Calculated properties

r2SCAN run on CuPt5 in Cmmm finished: plasma frequency = 5.48 eV, v_F,rms = 4.21 ×10⁵ m/s, resistivity–mean free path product (ρλ) = 7.90 ×10⁻¹⁶ Ω m², ħω_p,min = 4.72 eV, ω_p,max = 6.32 eV, resistivity scaling figure of merit ρλ for the best axis = 6.10 ×10⁻¹⁶ Ω m²
r2SCAN run on La3GaSi in P21/m finished: interband contribution to ε_2 at 3 eV = 12, interband contribution to ε_2 at 5 eV = 8.5
r2SCAN run on La2IrSi in P21/m finished: EFG V_zz (Si) = -1.25 ×10²¹ V/m², asymmetry parameter of the electric field gradient at Si = 0.66
r2SCAN run on CaIO2Sb in Cmcm finished: EFG V_zz (Ca) = 2.16 ×10²¹ V/m², asymmetry parameter of the electric field gradient at Ca = 0.27, absolute value of the nuclear quadrupole coupling constant of calcium = 2.13 MHz, highest-frequency Ca NQR line = 0.454 MHz, EFG V_zz (Sb) = -24.3 ×10²¹ V/m², asymmetry parameter of the electric field gradient at Sb = 0.18
r2SCAN run on BaCd2Pt in Cmcm (remark: metallic, and in good metals electrons carry most of the heat) finished: Pugh's ratio B/G = 2.10, longitudinal sound velocity = 2.87 km/s, shear-wave speed c_s = 1.55 km/s, Debye-averaged speed of sound = 1.73 km/s, Debye temperature = 174 K, minimal lattice thermal conductivity (k_min) = 0.38 W/m·K
r2SCAN run on NbCo2Cu in P4/mmm finished: largest on-site spin moment (sphere-integrated) = 0.84 Bohr magnetons
r2SCAN run on Cs2HgCdF6 in Fm-3m finished: average electron effective mass = 0.44 m₀
r2SCAN+rVV10 run on Br3ClH2Pu2 in P3m1 finished: atomic volume = 22.8 Å³/atom